First-principles data

[r²SCAN+rVV10] hydroxylated monoclinic ZrO2(001), with 7.5 bridging OH per nm², after adsorbing 7.5 HF per nm², 1.07 nm² cell (remark: a rebuilt layer, which a real surface needn't reach; from a provisional projection): mean F-Zr ICOHP (added F bonded to 1 Zr) = -4.59 eV, mean F-Zr bond order ICOBI (added F bonded to 1 Zr) = 0.52
[dielectric-dependent r²SCAN hybrid on r²SCAN geometries] InP (F-43m), P vacancy at the In-core 30° Shockley partial, Burgers vector 1/6⟨112⟩, line along ⟨110⟩, glide plane (111), core structure: glide set, with its core atoms paired along the line, one defect per 16.7 Å of line (remark: the same calculation in r2SCAN missed its lab check in Si; the core shifts or is rebuilt, so it depends on the defects' spacing; includes the potential of a charged line, which depends on the cell): binding energy to the dislocation (positive if they attract, charge +1) = 1.03 eV